r²SCAN run on Sc4Mg3Ag3 (No. 25) (remark: the magnetic order is undecided) finished: largest atom-resolved magnetic moment = 0.44 Bohr magnetons, net magnetization = 0.00 T, absolute value of the spin polarization at E_F = 0.00 %, FM stabilisation energy against the most favourable competing order = -2 meV per magnetic atom
r2SCAN+U run on CuO (cupric oxide) (No. 15) finished: largest atom-resolved magnetic moment = 0.64 Bohr magnetons, FM stabilisation energy against the most favourable competing order = -68.6 meV per magnetic atom [measured: CuO (monoclinic, C2/c): ordered moment = 0.6 μB (for Cu)]
r²SCAN run on TiMn (No. 221) (remark: the magnetic order is undecided) finished: largest atom-resolved magnetic moment = 2.53 Bohr magnetons, net magnetization = 0.40 T, absolute value of the spin polarization at E_F = 76 %, FM stabilisation energy against the most favourable competing order = 1 meV per magnetic atom
r²SCAN run on Sc3B (No. 187) (remark: the magnetic order is undecided) finished: largest atom-resolved magnetic moment = 0.46 Bohr magnetons, net magnetization = 0.24 T, absolute value of the spin polarization at E_F = 11 %, FM stabilisation energy against the most favourable competing order = 0.0 meV per magnetic atom
r2SCAN+U run on CaAgCoF6 (Pca21) finished: largest atom-resolved magnetic moment = 2.61 Bohr magnetons, net magnetization = 0.00 T, FM stabilisation energy against the most favourable competing order = -26 meV per magnetic atom
r²SCAN run on LaCmAu2 (No. 225) finished: largest atom-resolved magnetic moment = 7.00 Bohr magnetons, net magnetization = 0.00 T, absolute value of the spin polarization at E_F = 0.00 %, FM stabilisation energy against the most favourable competing order = -22 meV per magnetic atom
r²SCAN run on NiPd6InTe (No. 12) (remark: the magnetic order is undecided) finished: largest atom-resolved magnetic moment = 1.15 Bohr magnetons, net magnetization = 0.00 T, absolute value of the spin polarization at E_F = 0.00 %, FM stabilisation energy against the most favourable competing order = -1 meV per magnetic atom
r2SCAN+U run on Mn2SnO6 (No. 136) finished: largest atom-resolved magnetic moment = 2.58 Bohr magnetons, net magnetization = 0.00 T, FM stabilisation energy against the most favourable competing order = -22 meV per magnetic atom
r²SCAN run on Mn3CoNi2 (No. 155) finished: largest atom-resolved magnetic moment = 3.55 Bohr magnetons, net magnetization = 0.97 T, absolute value of the spin polarization at E_F = 38 %, FM stabilisation energy against the most favourable competing order = -54 meV per magnetic atom
r2SCAN+U run on Ba3LaMo3O12 (R3c) (remark: the magnetic order is undecided) finished: largest atom-resolved magnetic moment = 0.40 Bohr magnetons, net magnetization = 0.00 T, FM stabilisation energy against the most favourable competing order = -2 meV per magnetic atom
r²SCAN run on Zn3MoO5 (No. 143) finished: largest atom-resolved magnetic moment = 0.55 Bohr magnetons, net magnetization = 0.00 T, absolute value of the spin polarization at E_F = 25 %, FM stabilisation energy against the most favourable competing order = -37 meV per magnetic atom
r2SCAN+rVV10 run on MnGeS3 (No. 2) finished: largest atom-resolved magnetic moment = 4.25 Bohr magnetons, net magnetization = 0.00 T, FM stabilisation energy against the most favourable competing order = -29 meV per magnetic atom
r²SCAN run on Ti2VCoZnSi (No. 115) (remark: the magnetic order is undecided) finished: largest atom-resolved magnetic moment = 1.58 Bohr magnetons, net magnetization = 0.12 T, absolute value of the spin polarization at E_F = 49 %
r2SCAN+U+rVV10 run on MnGeTeO6 (No. 163) finished: largest atom-resolved magnetic moment = 4.33 Bohr magnetons, net magnetization = 0.00 T, FM stabilisation energy against the most favourable competing order = -5 meV per magnetic atom
r²SCAN run on CaCu4O3 (No. 47) finished: largest atom-resolved magnetic moment = 0.46 Bohr magnetons, net magnetization = 0.00 T, absolute value of the spin polarization at E_F = 0.00 %, FM stabilisation energy against the most favourable competing order = -44 meV per magnetic atom
r²SCAN run on SrInRuO5 (No. 12) finished: largest atom-resolved magnetic moment = 1.57 Bohr magnetons, net magnetization = 0.00 T, FM stabilisation energy against the most favourable competing order = -17 meV per magnetic atom